hydroxylated m-ZrO2(-111) at a bridging OH coverage of 4.5 nm⁻², surface O atom (bonded to 3 Zr, and to B of the adsorbate; 0.9 Å below the adsorbate-free surface's top heavy atom) beside intact adsorbed BF3, areal coverage of 0.75 per square nanometer by r2SCAN+rVV10 (remark: a bond of the surface opens) => O-Zr bond length (min) 2.24 Å, distance from O to its farthest bonded Zr neighbor 2.39 Å, surface–adsorbate O–B bond length 1.43 Å